DFT results

DD-RSH-CAM predicts that GeS2 (space group I-42d) has a calculated max. energy gap near E_F of 4.339 eV and a calculated electronic gap between occupied and empty levels of 4.339 eV. Measurements on GeS2 (phase not stated) find a band gap of 3.4 eV.
HSE06 predicts that an indium substitutional on cadmium (In_Cd) (next to 1 S and 3 Te) in CdZn3S3Te (space group P3m1, trigonal) (1-in-6 replacement) has a calculated max. energy gap near E_F of 0.431 eV and a calculated electronic gap between occupied and empty levels of 0.000 eV.
SCAN0 predicts that the lead tin mercury sulfide Pb2Sn3HgS6 (space group P1, triclinic) (remark: doubtful) has a calculated max. energy gap near E_F of 1.311 eV and a calculated electronic gap between occupied and empty levels of 1.311 eV.
TPSS gives an indium substitutional on tin (In_Sn) (site 2 of 2) in strontium calcium tin oxide SrCa3Sn4O12 (space group Pm, monoclinic) (1-in-8 replacement) a calculated max. energy gap near E_F of 2.567 eV and a calculated electronic gap between occupied and empty levels of 0.000 eV.